Computed values

Cu2TiN2 in P-3m1
functional: PET-MAD-S 1.6 (machine-learned potential)
elastic constant C44: 74.00 GPa
polycrystalline Poisson's ratio ν (Hill average): 0.286
longitudinal wave velocity of the polycrystalline aggregate: 6.835 km/s
transverse acoustic velocity vT in polycrystalline form: 3.741 km/s
ΘD (elastic): 574.9 K

RbNaRhF6 in P312
functional: SevenNet-0 (machine-learned potential)
elastic constant C44: 8.82 GPa
polycrystalline Poisson's ratio ν (Hill average): 0.323
longitudinal wave velocity of the polycrystalline aggregate: 3.099 km/s
transverse acoustic velocity vT in polycrystalline form: 1.583 km/s
ΘD (elastic): 197.9 K

CoAu2Ga2 in P3m1
functional: PET-OMat-S (machine-learned potential)
elastic constant C44: 27.67 GPa
polycrystalline Poisson's ratio ν (Hill average): 0.395
longitudinal wave velocity of the polycrystalline aggregate: 3.433 km/s
transverse acoustic velocity vT in polycrystalline form: 1.432 km/s
ΘD (elastic): 187.0 K

Hf4C2AsSe in P-6m2
functional: SevenNet-0 (machine-learned potential)
elastic constant C44: 83.20 GPa
polycrystalline Poisson's ratio ν (Hill average): 0.295
longitudinal wave velocity of the polycrystalline aggregate: 4.682 km/s
transverse acoustic velocity vT in polycrystalline form: 2.526 km/s
ΘD (elastic): 333.5 K